First-principles data

- MgHfAg4 (space group Cmmm): HSE03 mean atomic volume 18.3 Å^3/atom
- monoclinic Al2 As1 In1 Sb2 (space group Cm): MS0 mean atomic volume 29.1 Å^3/atom
- monoclinic Br1 Ga1 I2 (space group Cm): rVV10 mean atomic volume 37.2 Å^3/atom
- anatase titanium(IV) oxide (space group I4_1/amd): HSE06 calculated bandgap 3.62 eV; vs lab value: band gap = 3.2 eV (anatase, bulk)
- trigonal Ca1 O6 Os1 Ru1 (space group P312), on the lattice of SrOsRuO6: evGW0@r2SCAN calculated E_g (direct) 0.468 eV
- orthorhombic Ta1 W3 (space group Immm), +2% biaxial strain in the (001) plane: HISS mean atomic volume 16.5 Å^3/atom
- Zn3HgSe4 (space group Amm2): LDA highest Γ-point phonon frequency of the simulation cell 234.8 1/cm, enthalpy of mixing ΔH_mix from the P42/mnm end members HgSe and ZnSe 19.47 meV/atom
- orthorhombic Au1 Y1 (space group Cmcm), on the lattice of YPd: r2SCAN ⟨d_NN⟩ 2.874 Å, average distance from the Au site to its 9 nearest neighbors 2.972 Å
- Sn2S3Te (space group Pmn21): rev-vdW-DF2 mean atomic volume 26.4 Å^3/atom
- orthorhombic Ag2 Hg1 S2 Si1 Te2 (space group Fmm2): HSE06 calculated bandgap 0.85 eV
- monoclinic Ba2 La2 O2 S1 Se2 (space group C2/m): PBEsol (remark: doubtful) hole effective mass (harmonic mean over directions) 1.335 m_e
- hexagonal Mo3 S8 W1 (space group P-6m2), +3.38% shear strain between [1-100] and [0001]: r2SCAN calculated bandgap 1.00 eV
- tetragonal B2 N1 P1 (space group P-4m2), -1% uniaxial strain along [001]: PBEsol calculated E_g (direct) 0.254 eV
- rock salt cadmium monoxide, -1.2% biaxial strain in the (001) plane: PET-OMat-S (machine-learned potential) wavenumber of the lowest-lying optical phonon at the Brillouin zone centre (negative if imaginary) 192.0 1/cm
- hexagonal Cu1 Gd1 O2 (space group P6_3/mmc): rigid-ion Morse (force field) (remark: doubtful: it relaxed to a cell whose proportions differ from the given one's by over 8%; without LO-TO splitting) ω_max(Γ) 776 1/cm
- trigonal As1 Ba1 Be1 H1 (space group P3m1): GLLB-SC conduction-band effective mass 0.75 m_e
- K2HfF4BrCl (space group Cm): r2SCAN (remark: doubtful: two programs disagree under PBEsol) lattice constant a 12.52 Å
- tetragonal La1 Li1 O1 S1 (space group P4/nmm): r2SCAN lattice constant a 4.010 Å, lattice parameter c 8.740 Å, mass per unit volume 4.582 g/cm³, ⟨d_NN⟩ 2.405 Å
- rhombohedral Al1 Cd2 Zn3 (space group R-3m): PET-MAD-S 1.6 (machine-learned potential) mean atomic volume 17.2 Å^3/atom
- orthorhombic S2 Se2 Te1 Zn5 (space group Imm2): r2SCAN+rVV10 mean atomic volume 22.2 Å^3/atom
- monoclinic Ba2 Bi1 O6 Sb1 (space group C2/m), +1% uniaxial strain along [100]: PBEsol E_strained − E_unstrained 0.768 meV/atom, σ_uniaxial (tensile > 0) 1.578 GPa
- monoclinic SrIn2O4 (strontium indium oxide) (space group C2): r2SCAN E_f -2.09 eV per atom
- VW2 (space group I4/mmm): PBEsol ρ(300 K) 3.9 μΩ cm
- triclinic Hg4 Pb2 S3 Se3 (space group P1), +3% biaxial strain in the (001) plane, other dimensions held: GW (G0W0@HSE06) calculated E_g (direct) 2.293 eV